{"formula": "monoclinic zirconium oxide", "sg": "P2_1/c, monoclinic", "case": "pair made of a H interstitial defect and Y incorporated on the Zr sublattice (H_i–Y_Zr), charge -1, spin 1/2, about C1 symmetry, nucleus: Zr with 7 O at 2.03 to 2.29 Å, 3.32 Å from the atom with the most spin", "xc": "r²SCAN on HSE06 geometries", "remark": "not checked against measurements; this charge is never the stable one", "e²qQ/h (⁹¹Zr) [MHz]": -22.0}
{"formula": "F-covered bixbyite In2O3(111) with 3.4 F atoms per nm²", "case": "ligand transfer F* + Al(CH3)3 → CH3* + AlF(CH3)2, which hands CH3 to a top In atom (originally bonded to 3 O and 3 F), lateral cell area of 1.78 nm²", "xc": "rev-vdW-DF2//r²SCAN+rVV10", "remark": "r2SCAN+rVV10 missed its lab check on barriers; a higher saddle may lie on the way; the reagent may bind far more strongly at the surface's O", "intrinsic barrier from the adsorbed state [eV]": 0.98, "overall activation energy with desorption included, taken as the largest climb from any state to a later one [eV]": 2.07}
{"formula": "zinc blende gallium(III) phosphide", "case": "Cu incorporated on the Ga sublattice (Cu_Ga), charge 0, spin 1, about C3v symmetry, nucleus: Cu with 4 P at 2.27 to 2.32 Å, part of the defect and with the most spin", "xc": "r²SCAN on HSE06 geometries", "remark": "transition-metal guests' couplings missed their lab check; sensitive to the k-mesh; rough, as it's sensitive to the k-mesh; the orbital term is left out, and may be large", "anisotropic part (A∥ − A_iso)/2 of the ⁶³Cu hyperfine interaction [MHz]": -28.5}
{"formula": "thermal Rh ALD (Rh(C2H4)2(acac) + Si2H6) on Rh(211)", "case": "doses: 10 Pa for 2 s then 100 Pa for 10 s, with 5 s purges, acac: acetylacetonate", "xc": "a mean-field microkinetic model on rev-vdW-DF2 (worse than guessing on published processes)", "remark": "this model missed its lab check; every site acts as a step edge in the model; the model has no sink for the precursor's carbon, so any that stays limits growth; saturation is unsure, as dense layers rebuild the surface; no growth of Rh, with solid Rh3Si4 favoured; that may be false, as this functional puts deposition too far uphill", "net per-cycle Rh growth at 300 °C [atoms/nm²]": 0.00}
{"formula": "alpha-cristobalite SiO2 (101) surface carrying 4.9 × 10¹⁴ single silanols/cm²", "case": "band of the umbrella of CH3 bonded to Si (3 modes per cell) at the reacting site before the step O-SiMe3* + Sn(NMe2)4 → O-Sn(NMe2)3* + SiMe3(NMe2) (earlier: SiMe3(NMe2) binds at O-H and loses NMe2 as HNMe2), lateral cell size 1.6 nm²", "xc": "r²SCAN+rVV10", "remark": "such values missed their lab check in r2SCAN+rVV10", "intensity-weighted average harmonic wavenumber [1/cm]": 1272, "vibrational wavenumber in the harmonic approximation with hydrogen exchanged for deuterium [1/cm]": 1013}
{"formula": "hydroxylated m-HfO2 ((-111)) with surface densities of 2.3 terminal OH, 2.3 bridging OH and 2.3 H2O per nm²", "case": "reaction O-H* + GaMe3 → O-GaMe2* + CH4 (first ligand exchange), 1.31 nm² slab cell", "xc": "r²SCAN+rVV10", "TS distance between the H and C atoms that become bonded [angstrom]": 1.36, "TS distance between the Ga and O atoms that become bonded [angstrom]": 3.03, "TS bond length of the O–H bond that is cleaved [angstrom]": 1.29, "TS bond length of the Ga–C bond that is cleaved [angstrom]": 2.17, "lower bound on the TS imaginary frequency [1/cm]": 1014}
{"formula": "hydroxylated α-Al2O3(0001), with 5.1 terminal OH and 5.1 bridging OH per nm²", "case": "Si atom (in C3H9Si; bonded to 3 C, and to O of the surface) of reacted SiMe3Cl (split into C3H9Si (on O) and Cl (on Al)), coverage 0.73 per nm²", "xc": "HSE06 ΔSCF on r²SCAN+rVV10 geometries", "remark": "its lab check passed, but had no case like this; other products may be lower", "Si 2p3/2 BE (vs. E_vac of the adsorbate-free surface, one-point calibration to experiment) [eV]": 107.49}
{"formula": "amorphous phase of In-Ga-Zn-O with 2:3:1 cation stoichiometry", "case": "Ga atom (bonded to 5 O; 3.43 Å from the defect) at an O vacancy holding two H (charge +2; as one H on metal and a hydroxyl; the missing O was bonded to 1 In, 2 Ga and 1 Zn; nearest metals Ga at 1.8 Å, Ga at 2.3 Å, In at 2.4 Å, Zn at 2.8 Å and Ga at 3.4 Å)", "xc": "LAK on r²SCAN geometries", "remark": "such values missed their lab check; a learned potential made the glass; the sign means little, as η is near 1", "C_Q (e²qQ/h) of ⁷¹Ga [MHz]": 13.9}
{"formula": "chd adsorbed on Mo/Si-terminated tetragonal MoSi2(110)", "case": "chd: 1,3-cyclohexadiene", "xc": "optB88-vdW//rev-vdW-DF2", "remark": "the same calculation in rev-vdW-DF2 missed its lab check on binding energies", "adsorption Gibbs free energy ΔG_ads(T, p) at T = 200 °C and p = 10 Pa, harmonic approximation [eV]": -0.41, "adsorption Gibbs free energy ΔG_ads(T, p) at T = 300 °C and p = 10 Pa, harmonic approximation [eV]": -0.12, "adsorption Gibbs free energy ΔG_ads(T, p) at T = 400 °C and p = 10 Pa, harmonic approximation [eV]": 0.18}
{"formula": "tetragonal P4mm BaTiO3 (001) grown on a SrO-terminated SrRuO3(001) bottom electrode and capped with an Ir(001) top electrode, in short circuit", "case": "17 cation planes terminated by TiO2, cubic perovskite SrRuO3 and fcc Ir electrodes strained to the film, abrupt, single domain, P pointing away from the top electrode", "xc": "r²SCAN+rVV10", "remark": "not checked against measurements; sensitive to spin; a band edge is near the Fermi level in r2SCAN+rVV10, so carriers may spill into the film", "out-of-plane electric field in the film (negative when opposite to the polarization) [MV/cm]": -0.8}
{"formula": "amorphous ternary oxide containing indium and zinc in a mole ratio of 1 to 1", "case": "O atom (neighbours Zn at 1.89 Å (which has 4 O), Zn at 1.96 Å (4 O), In at 2.11 Å (5 O)), undefected host, quenched structure no. 7, broadening width 1 eV, energies corrected to reproduce the experimental peak in ZnO", "xc": "r²SCAN with half a core hole", "remark": "such values missed their lab check; a learned potential made the glass", "O K-edge absorption onset at a cross section of 0.25 Mb [eV]": 531.07, "centroid energy of the O K-edge absorption spectrum between 528 and 548 eV [eV]": 538.47, "position of the 1st of 2 absorption peaks at the O K edge [eV]": 533.8, "position of the 2nd of 2 oxygen K-edge absorption peaks [eV]": 543.2}
{"formula": "wurtzite gallium(III) nitride", "case": "Ag interstitial defect (Ag_i), charge +2, spin 1/2, about Cs symmetry, nucleus: Ga with 4 N at 1.90 to 2.01 Å and 1 Ag at 2.57 Å, 2.01 Å from the atom with the most spin, mean of 2 alike", "xc": "DFT-HSE06", "remark": "the isotropic part lacks core polarization", "gallium-69 contact hyperfine constant [MHz]": -78.5, "b(⁶⁹Ga) (axial hf term, A∥ = a + 2b) [MHz]": -1.43}